{"formula": "Hf3NiBe2Al3", "sg": "P-62m", "xc": "r2SCAN", "absorption of a small sphere in water (400 to 700 nm) [μm²/μm³]": 13, "absorption of a small sphere in water (700 to 1350 nm) [μm²/μm³]": 3.8}
{"formula": "Na2BaCuF8", "sg": "P-1, no. 2", "xc": "r2SCAN", "electron mass (along a) [m_e]": 3.9}
{"formula": "Rb2BeSiTe4", "sg": "Fddd, no. 70", "xc": "r²SCAN+rVV10", "band centre from the valence band top (filled shells, Te 5p) [eV]": -1.96}
{"formula": "NiFeV4O12", "sg": "C2, no. 5", "xc": "r²SCAN+U", "mean Bader basin volume (Ni) [Å³]": 8.9, "mean Bader basin volume (Fe) [Å³]": 9.3, "mean Bader basin volume (V) [Å³]": 7.4, "mean Bader basin volume (O) [Å³]": 15.7}
{"formula": "TmFe2Ge2", "sg": "I4/mmm", "xc": "r2SCAN", "nearest neighbours (Fe–Ge) [Å]": 2.44, "nearest neighbours (Tm–Ge) [Å]": 3.00}
{"formula": "Mg2Co3Sb", "sg": "R-3m, no. 166", "xc": "r2SCAN", "volume [Å³ per atom]": 15}
{"formula": "MoTe2", "sg": "P63mc", "xc": "r²SCAN+SOC", "r2SCAN gap with the coupling [eV]": 0.96, "experimental value": "MoTe2 (2H, P63/mmc): band gap 1.0 eV (indirect, bulk)"}
{"formula": "ZnMnIn4Se8", "sg": "P-4", "xc": "r²SCAN+rVV10", "shear modulus [GPa]": 18.2, "Young's modulus [GPa]": 46.7, "Poisson ratio": 0.28, "density [g/cm³]": 5.28, "hydrostatic bulk modulus [GPa]": 36.1, "universal anisotropy index": 1.2}
{"formula": "Ga4GeS7", "sg": "Pc, no. 7", "xc": "r2SCAN", "volume [Å³ per atom]": 23}
{"formula": "TiIr2Cu", "sg": "P4/mmm, no. 123", "xc": "r2SCAN", "nearest neighbours (Ir–Cu) [Å]": 2.65, "nearest neighbours (Ti–Ir) [Å]": 2.65}
{"formula": "LaPuN2I", "sg": "P21/m, no. 11", "xc": "r²SCAN shifted to the HSE06 gap", "computed onset above band gap [eV]": 0.00, "onset of direct absorption at 10 per μm [eV]": 2.07, "efficiency of an ideal solar cell 0.5 μm thick by direct absorption [%]": 23.3}
{"formula": "CaLa2Al", "sg": "P4/mmm", "xc": "r2SCAN", "formation energy [eV per atom]": -0.2}